DFT results

| Crystal | Symmetry | Case | Functional | Remark | Enthalpy of formation [eV/atom] |
|---|---|---|---|---|---|
| Pb2H2O2ClBr | P3m1 | - | DFT (LDA) | - | -1.37 |
| Zr2Ta2FeCo | P422 | m/n superlattice, m = 2, n = 2 | MS0 | doubtful: it includes the strain energy of another functional's geometry | -0.12 |